According to r2SCAN, the (10-10) surface of AuNiBi2 (P-3m1) (3.8 Å film) has an electronic density of states near the Fermi level (within about 0.2 eV) of 0.230 states/eV per atom.
According to MS0, a (110)-oriented surface of CuNi$_2$W (P4/mmm, No. 123) (film thickness 7.5 Å) has an electronic density of states near the Fermi level (within about 0.2 eV) of 0.664 states/eV per atom.
According to mTASK, the (311) surface of L12 TiPt3 (Pm-3m) (7.1 Å film) has an electronic density of states near the Fermi level (within about 0.2 eV) of 0.571 states/eV per atom.
At the r2SCAN+rVV10 level, Zr$_2$BN (Cmcm, No. 63) shows an electronic density of states near the Fermi level (within about 0.2 eV) of 0.279 states/eV per atom.
According to WC, Zn$_2$Au$_2$Pd$_5$ (C2/m, No. 12) has an electronic density of states near the Fermi level (within about 0.2 eV) of 0.456 states/eV per atom.
According to PBEsol, a (010)-oriented surface of La$_6$C$_2$N (C2/m, No. 12) (film thickness 7.3 Å) has an electronic density of states near the Fermi level (within about 0.2 eV) of 0.824 states/eV per atom.
According to rVV10, AgSeO3 (P2_1/m) has an electronic density of states near the Fermi level (within about 0.2 eV) of 0.706 states/eV per atom.
At the vdW-DF2 level, a (10$\bar{1}$0)-oriented surface of Ag$_3$MgCa$_2$ (P$\bar{3}$m1, No. 164) (film thickness 4.3 Å) shows an electronic density of states near the Fermi level (within about 0.2 eV) of 0.423 states/eV per atom.